According to SevenNet-0 (machine-learned potential), La2NiSb (space group Pnma) has a bulk elastic modulus of 56 GPa.
According to r2SCAN meta-GGA, monoclinic Nb6W (space group C2/m) has a mass density of 9.967 g cm⁻³, an average nearest-neighbor distance of 2.808 Å, an a-axis lattice constant of 10.39 Å, a b lattice parameter of 3.268 Å, a c of 7.345 Å and a lattice angle β of the conventional cell of 98.17 °.
At the optB88-vdW level, TiPt2Se3Te3 (space group P3m1) (on the lattice of HfPt2Se3Te3) shows a density of states within about 0.2 eV of the Fermi energy of 0.336 states/eV per atom.
According to AM05, orthorhombic HgZn2Te3 (space group Imm2) has a polycrystalline transverse sound velocity of 1.690 km s⁻¹ and a Debye temperature (elastic) of 178.3 K.
At the HSE06 hybrid DFT level, hexagonal K2AgCuTe2 (space group P-6m2) shows a cell volume per atom of 31.2 Å3/atom.
At the DFT (PBEsol) level, tetragonal ScMn3Pd12 (space group P4/mmm) shows a formation energy per atom of -0.35 eV per atom.
According to BEEF-vdW, tetragonal CoCu4Al2 (space group I4mm) has a density of states within about 0.2 eV of the Fermi energy of 0.641 states/eV per atom, a spin polarization near the Fermi level of -48.16 % and a maximum local spin moment of 1.680 Bohr magnetons.
According to DFT (PBEsol), tetragonal Zn5In2Se8 (space group I-4m2) (fixed Zn5In2S8 cell) has a calculated E_gap of 1.25 eV.
At the HSE06 hybrid DFT level, rhombohedral Sc4PdAg2Ga (space group R-3m) shows a calculated E_gap of 0.00 eV.
According to r2SCAN+rVV10, trigonal Re2SSeTe2 (space group P3m1) has a mass density of 9.216 g cm⁻³, an average nearest-neighbor distance of 2.568 Å, an a-axis lattice constant of 3.423 Å, a c of 13.11 Å and an avg. NN distance at the Re site (6 neighbors) of 2.579 Å.
At the HSE06 hybrid DFT level, trigonal InGaNSb (space group P3m1) (6 GPa) shows a density of states within about 0.2 eV of the Fermi energy of 0.225 states/eV per atom.
At the r2SCAN meta-GGA level, SrRu2Se6 (space group P-31m) shows a bulk elastic modulus of 77 GPa.
At the evGW0@r2SCAN level, rhombohedral Sn4CdSe2Te3 (space group R3m) shows a calculated E_gap of 0.20 eV.
At the DFT (PBEsol) level, tetragonal Zr5Pt3 (space group P-4m2) shows a density of states within about 0.2 eV of the Fermi energy of 0.704 states/eV per atom.
According to r2SCAN meta-GGA, triclinic ordered RhAl0.625Ga0.375 (space group P1) (ordering with P1 symmetry, 58% of pairs unlike) has a formation energy per atom of -0.86 eV per atom.
At the MS0 level, tetragonal Ni2HfGe2 (space group I4/mmm) shows a formation energy per atom of -0.53 eV per atom.